DFT results

r²SCAN ΔSCF on HSE06 geometries gives a Si atom (bonded to 1 H at 1.47 Å, 2 O at 1.62 to 1.63 Å and 1 Si at 2.39 Å; bonded to the added H; 0.1 Å into the amorphous SiO2 from the Si/SiO2 interface at the channel's upper face) at interstitial H (charge +1; 1.3 Å into the amorphous SiO2 from the Si/SiO2 interface at the channel's upper face) in a stack of HfO2/SiO2 on Si(001) (remark: atoms' shifts narrowly missed their lab check; one small model of the interface; the frozen core made Si's shifts 12% too large in test molecules) a core-level Si 2p binding-energy shift (relative to the same atom without the defect) of 0.38 eV. PBEsol ΔSCF on HSE06 geometries gives a Si atom (bonded to 1 H at 1.45 Å, 2 O at 1.64 to 1.65 Å and 1 Si at 2.30 Å; bonded to the added H; 0.5 Å into the amorphous SiO2 from the interface) at a regular Si-Si bond with added 2 H (charge 0; 0.6 Å into the Si from the interface) in a stack of SiO2 on Si(001) (model 3) (remark: atoms' shifts narrowly missed their lab check; one small model of the interface; atoms move off their sites; a lower structure may be missing; the frozen core made Si's shifts 12% too large in test molecules) a core-level Si 2p binding-energy shift (relative to the same atom without the defect) of 0.28 eV, an initial-state part of the Si 2p shift (relative to the same atom without the defect) of -0.18 eV and a final-state (screening) part of the Si 2p shift (relative to the same atom without the defect) of 0.46 eV. r²SCAN ΔSCF gives interstitial Zn in diamond cubic Si [Fd-3m] (charge +2, atom: Si with 4 Si at 2.36 to 2.42 Å and 1 Zn at 2.46 Å, 2.5 Å from the defect) (remark: such values missed their lab check; one k-point can split like atoms by about 0.3 eV; the frozen core may make Si's shifts 10 to 20% too large) a core-level Si 2p binding-energy shift (relative to the perfect crystal) of 0.98 eV, an initial-state part of the Si 2p shift (relative to the perfect crystal) of 1.05 eV and a final-state (screening) part of the Si 2p shift (relative to the perfect crystal) of -0.07 eV. r²SCAN ΔSCF gives a silicon-site vacancy complexed with fluorine on the oxygen site in sinoite (disilicon dinitride oxide) (charge -3, atom: Si with 1 F at 1.58 Å and 3 N at 1.72 to 1.73 Å, 1.6 Å from the defect) (remark: such values missed their lab check; the frozen core may make Si's shifts 10 to 20% too large) a core-level Si 2p binding-energy shift (relative to the perfect crystal) of -1.20 eV, an initial-state part of the Si 2p shift (relative to the perfect crystal) of -1.30 eV and a final-state (screening) part of the Si 2p shift (relative to the perfect crystal) of 0.10 eV. HSE06 ΔSCF gives the mean line of the regular Si atoms inside the amorphous SiO2 in a stack of SiO₂ on (11̄00)-oriented SiC (4H polytype) (remark: one small model of the interface; the frozen core made Si's shifts 12% too large in test molecules; includes this model's interface dipole) a core-level Si 2p binding-energy shift (relative to the mean line inside the 4H-SiC) of 2.61 eV. HSE06 ΔSCF predicts that a Si atom (bonded to 3 O at 1.61 to 1.72 Å; 1.4 Å from the defect's centre; 6.5 Å into the amorphous SiO2 from the interface) at an O vacancy (charge 0; 5.9 Å into the amorphous SiO2 from the interface) in a stack of a-Al₂O₃ on a-SiO₂ (remark: atoms' shifts narrowly missed their lab check; one small model of the interface; the frozen core made Si's shifts 12% too large in test molecules) has a core-level Si 2p binding-energy shift (relative to the mean line inside the amorphous SiO2 without the defect) of -0.48 eV. HSE06 ΔSCF on r²SCAN geometries predicts that zinc on the hafnium site in zircon-type hafnium silicate (charge -2, atom: Si with 4 O at 1.60 to 1.64 Å, 3.0 Å from the defect) (remark: such values missed their lab check; the frozen core may make Si's shifts 10 to 20% too large) has a core-level Si 2p binding-energy shift (relative to the perfect crystal) of -1.00 eV. r²SCAN ΔSCF predicts that a silicon-site vacancy complexed with boron on the carbon site in 4H-silicon carbide (4H polytype, charge -3, on the Si site with 4 C at 1.88 to 1.89 Å and the C site with 4 Si at 1.88 to 1.90 Å, atom: Si with 3 C at 1.87 to 1.91 Å and 1 B at 1.95 Å, 1.9 Å from the defect) (remark: such values missed their lab check; the frozen core may make Si's shifts 10 to 20% too large) has a core-level Si 2p binding-energy shift (relative to the same site in the perfect crystal) of -1.69 eV, a core-level Si 2p binding-energy shift (relative to the mean over Si's sites in the perfect crystal) of -1.67 eV, an initial-state part of the Si 2p shift (relative to the same site in the perfect crystal) of -1.59 eV and a final-state (screening) part of the Si 2p shift (relative to the same site in the perfect crystal) of -0.10 eV.